Formula & Case & Functional & Remark & Shortest bond length Ni-Al [Å] & Longest bond length Ni-Al [Å] & Shortest bond length Ni-Ni [Å] & Longest bond length Ni-Ni [Å] & Bond length Ni-W (to the adsorbate) [Å] \\
\hline
bare (110) face of NiAl & surface Ni atom (bonded to 6 Al and 4 Ni, and to W of the adsorbate; 0.1 Å below the adsorbate-free surface's top heavy atom) beside reacted W(CO)6 (split into C5O5W (on Al and Ni) and CO (on Ni)), at a coverage of 1.08/nm² & r²SCAN+rVV10 & other products may be lower & 2.40 & 2.51 & 2.80 & 2.92 & 2.87 \\